Simulation summary

Calculations on a normal near-interfacial Si-Si bond in a nitrided-SiO2-on-Si structure ((001) orientation) (1.1 Å into the Si from interface 2, at a site bonded to 1 O + 3 Si, Fermi level at the VBM of Si) with r2SCAN meta-GGA (remark: one site in one model; not checked against measurements) yield a formation energy referenced to the neutral as-built site, charge state 0 of 0.00 eV.
Calculations on a regular O atom (as a self-trapping site) near the interface of amorphous HfO2 on amorphous SiO2 (0.3 Å into the amorphous HfO2 from interface 1, at a site bonded to 1 Hf + 1 Si, Fermi level at the VBM of amorphous HfO2) with r2SCAN meta-GGA (remark: one site in one model; not checked against measurements) yield a formation energy referenced to the neutral as-built site, charge state 0 of 0.00 eV.
Calculations on a regular Ga atom (as a self-trapping site) near the interface of amorphous SiO2 on amorphous InGaZnO4 (model 2) (6.1 Å into the amorphous InGaZnO4 from interface 2, at a site bonded to 4 O, Fermi level at the VBM of amorphous InGaZnO4) with HSE06 hybrid DFT (remark: one site in one model; not checked against measurements) yield a formation energy referenced to the neutral as-built site, charge state 0 of 0.00 eV.
With HSE06 hybrid DFT, we obtain for a regular C-C bond near the interface of SiO2 with the (0001) and (000-1) faces of 4H-SiC (model 4) (1.1 Å into the 4H-SiC from interface 1, the Si face, (0001), of 4H-SiC against SiO2, at a site bonded to 1 C + 3 Si, Fermi level at the VBM of 4H-SiC) (remark: one site in one model; not checked against measurements) a formation energy referenced to the neutral as-built site, charge state 0 of 0.00 eV, a formation energy referenced to the neutral as-built site, charge state -1 of 4.35 eV and a formation energy referenced to the neutral as-built site, charge state -2 of 8.06 eV.
Calculations on a regular Si atom (as a self-trapping site) near the interface of HfO2/SiO2 on Si(001) (0.9 Å into the amorphous SiO2 from interface 3, the second interface of SiO2 with HfO2, at a site bonded to 4 O, Fermi level at the VBM of Si) with HISS (remark: one site in one model; not checked against measurements) yield a formation energy referenced to the neutral as-built site, charge state 0 of 0.00 eV.
Calculations on a regular O atom (as a self-trapping site) near the interface of amorphous HfO2 on amorphous In3GaZn2O8 (5.3 Å into the amorphous HfO2 from interface 2, at a site bonded to 2 Hf, Fermi level at the VBM of amorphous In3GaZn2O8) with HSE06 hybrid DFT (remark: one site in one model; not checked against measurements) yield a formation energy referenced to the neutral as-built site, charge state 0 of 0.00 eV.